Calculated properties

Q: What does DFT-HSE06 give for Se replacing Te (Se_Te) in RbK₂TeH (P4/mmm, tetragonal) (1 out of 8)?
A: The theoretical largest gap near E_F is 3.474 eV and the theoretical HOMO-LUMO energy gap ΔE_HL is 3.474 eV.

Task: estimate the DFT-PBEsol result for the (101) surface of MgYSc4 (P4/mmm) (9.6 Å film).
Answer: DOS near E_F (about ±0.2 eV) 1.804 states/eV per atom

Q: What does vdW-DF3-opt1 give for the Cd₂SeTe(110) surface (Pmc2₁, orthorhombic) (11.5 Å slab) (remark: doubtful: it includes the strain energy of another functional's geometry)?
A: The surface energy γ is 0.3 J/m^2.

Task: estimate the TASK result for Au replacing Cu (Au_Cu) (site 1 of 2) in La₃Cu₂BiO₈ (P4mm, tetragonal) (1 out of 4).
Answer: DOS near E_F (about ±0.4 eV) 0.101 states/eV per atom, net μ_spin per cell 0.395 μB and largest local magnetic moment (spin contribution) 0.133 μB

Q: What does rVV10 give for Sb replacing Se (Sb_Se) (site 4 of 5) in HfSn₄Se₁₀ (C2/m, monoclinic) (1 out of 20) (remark: doubtful: it relaxed to a cell whose proportions differ from the given one's by over 8%)?
A: The DOS near E_F (about ±0.4 eV) is 0.309 states/eV per atom.

Q: What does vdW-DF2 give for a (11-20)-oriented film of platinum monoboride (thickness ≈ 9 Å, Pd substituted for the outermost Pt)?
A: The work function is 5.1 eV.

Q: What does DFT-r2SCAN give for the Ag₂CuAl₂(010) surface (Imm2, orthorhombic) (7.5 Å slab)?
A: The DOS near E_F (about ±0.2 eV) is 0.409 states/eV per atom.

Task: estimate the BEEF-vdW result for La₂Pt₄Al₃Sn (P-4m2, tetragonal).
Answer: DOS near E_F (about ±0.4 eV) 0.591 states/eV per atom

Task: estimate the DFT-HSE06 result for the CaMnFeGe₂(100) surface (I-4m2, tetragonal) (3.9 Å slab).
Answer: DOS near E_F (about ±0.2 eV) 0.276 states/eV per atom, spin polarization ratio near the Fermi energy 12.11 % and largest local magnetic moment (spin contribution) 3.877 μB

Q: What does DFT (LDA) give for a neutral Hf vacancy in Mg3HfPd4 (P4/mmm) (32-atom cell, from the pure elements) (remark: doubtful: it includes the strain energy of another functional's geometry)?
A: The energy of formation is 2.7 eV.

Task: estimate the DFT-HSE06 result for Sb substituting for Ge in Pd3PtGe2 (C2/c) (1 in 8) (remark: doubtful: it includes the strain energy of another functional's geometry).
Answer: substitution energy 0.7 eV

Q: What does SevenNet-l3i5 (machine-learned potential) give for Y₂Ni₃B₆ (Cmmm, orthorhombic)?
A: The G_H is 104.0 GPa, the Young's modulus E in the Hill approximation is 259.9 GPa, the ν_H is 0.250, the polycrystalline longitudinal elastic wave velocity v_l is 7.234 km s⁻¹, the v_t (polycrystal) is 4.176 km s⁻¹ and the elastic-constant Debye temperature T_D is 628.3 K.

Task: estimate the PBEsol+DMFT result for manganese bromide (P6₃mc, hexagonal).
Answer: largest long-lived d-shell local moment in the paramagnetic state 4.869 μB and highest instantaneous on-site magnetic moment of the d electrons 4.882 μB

Q: What does DFT (LDA) give for Ge replacing Zn (Ge_Zn) in stannite Cu₂ZnSiTe₄ (I-42m, tetragonal) (1 out of 4) (remark: doubtful: it includes the strain energy of another functional's geometry)?
A: The substitution energy is 1.6 eV.

Task: estimate the rMS-RPBEl result for the Hf₂CoN₂(001) surface (I4/mmm, tetragonal) (11.6 Å slab) (remark: doubtful: it includes the strain energy of another functional's geometry).
Answer: surface energy γ 1.3 J/m^2

Task: estimate the DFT-PBEsol result for TiNb₄Mo₅ (P4/mmm, tetragonal).
Answer: DOS near E_F (about ±0.2 eV) 0.818 states/eV per atom